DFT results

crystal  space group  system  theory  remark  result  experiment
rhombohedral Ir-Al compound Ir3Al4  R-3m  (0001) surface plane, thickness t = 13.5 Å  r²SCAN  -  surface formation energy 1.72 J/m2  -
Mg2RhGa  P63/mmc  Pb substituting for Ga, 1 in 8  optB88-vdW  -  average DOS within approximately ±0.4 eV of the Fermi level 0.505 states/eV per atom  -
monoclinic tungsten arsenide W2As3  C2/m  Zn incorporated on the W sublattice (8-fold site), 1 out of 12  optB88-vdW  doubtful: it includes the strain energy of another functional's geometry  ΔE_sub 1.19 eV  -
tetragonal calcium zirconium manganese silicide CaZrMn4Si4  P4/mmm  -  r²SCAN  doubtful: the average over energy may be far from the value at the Fermi level itself, and can even change the other way  degree of spin polarisation around E_F -30.15 %  -
orthorhombic ordered GaAs0.5Sb0.5  Pmn2_1  (010) surface plane, thickness t = 16.7 Å  HISS  -  calculated direct band gap 1.342 eV  bulk GaAs0.5Sb0.5 (alloy, F-43m): band gap = 0.81 eV
CuI3  P-1  neutral I vacancy (site 2 of 3), 32-atom cell  GGA-PBEsol  -  average DOS within approximately ±0.4 eV of the Fermi level 0.550 states/eV per atom  -
tetragonal Zr-Pd-In compound Zr6PdIn  I4/mmm  (100) surface plane, thickness t = 8.8 Å  WC  doubtful: it includes the strain energy of another functional's geometry  surface formation energy 1.75 J/m2  -
tetragonal ordered Sn0.8Ge0.2Te  I4  (100) surface plane, thickness t = 19.7 Å  HSE12  -  calculated band gap E_g 1.07 eV  -
monoclinic scandium indium sulfide ScIn3S6  P2_1/m  (010) surface plane, thickness t = 5.7 Å  HSE  -  surface formation energy 0.37 J/m2  -
hexagonal V-Au compound VAu3  P6_3/mmc  (0001) surface plane, thickness t = 4.6 Å  r²SCAN  not the ground state  E_vac − E_F 4.76 eV  -
orthorhombic ordered Mg0.4Cd0.2Zn0.4Se  Imm2  -  GGA-PBEsol  -  conduction-band effective mass 0.12 m_0  -
orthorhombic V-W-Mo compound VW5Mo6  Immm  neutral antisite vanadium on the Mo sublattice (next to 1 V and 7 W), 24-atom host supercell, chemical potentials taken from the elemental phases  HSE  doubtful: it includes the strain energy of another functional's geometry  defect formation energy -0.26 eV  -
tetragonal Ir-Pd-Zn-Sn compound IrPdZnSn  I-4m2  (100) surface plane, thickness t = 8.3 Å  DFT-LDA  -  E_vac − E_F 4.50 eV  -
tetragonal Ti-Nb-Rh compound Ti4Nb4Rh  I4/mmm  -  r²SCAN  -  formation energy per atom -0.19 eV/atom  -
MgZn4S3Te2  R3m  (11-20) surface, 8.0 Å film  SCAN  -  calculated band gap E_g 2.45 eV  -
trigonal VW3S5Se3  P3m1  neutral Se-site vacancy (site 3 of 3), supercell of 36 atoms  HISS  -  cell spin magnetic moment 3.046 μB; largest on-site spin moment 1.199 μB  -
hexagonal Fe-Co-Ni compound Fe2CoNi  P-6m2  neutral Ni-site vacancy, supercell of 36 atoms  PBEsol+DMFT  -  maximum long-time d-shell magnetic moment in the paramagnetic phase 1.528 μB; highest instantaneous on-site magnetic moment of the d electrons 2.270 μB  -
tetragonal Ca-Y-Pt compound Ca3YPt4  I4/mmm  neutral Ca-site vacancy (8-fold site), 32-atom host supercell, chemical potentials taken from the elemental phases  HSE  doubtful: it includes the strain energy of another functional's geometry  defect formation energy 3.15 eV  -
tetragonal magnesium copper oxide MgCu2O4  I4_1/amd  neutral H at an interstitial site, supercell of 28 atoms  r²SCAN  -  maximum displacement of a host atom from its unrelaxed position 0.232 angstrom  -
Ti2NbRu6Al3  P-3m1  neutral Al-on-Ru antisite (next to 4 Al, 1 Nb and 3 Ti), 36-atom cell  r²SCAN  -  average DOS within approximately ±0.4 eV of the Fermi level 0.447 states/eV per atom  -
monoclinic OsSbTe  P2_1/c  -  HSE03  -  calculated direct band gap 1.625 eV  -
orthorhombic titanium zinc silicide Ti2Zn5Si  Pbam  (100) surface plane, thickness t = 8.2 Å  r²SCAN  -  surface formation energy 1.95 J/m2  -
tetragonal gold zinc silver antimonide Au10ZnAgSb2  I4/mmm  -  GGA-PBEsol  -  average DOS within approximately ±0.4 eV of the Fermi level 0.395 states/eV per atom; excess enthalpy over a mechanical mixture of P4/mmm Au5AgSb and P4/mmm Au5ZnSb 2.726 meV per atom  -
CsKRb2Ca4As4  I4mm  -  AM05  -  conduction-band effective mass 0.22 m_0  -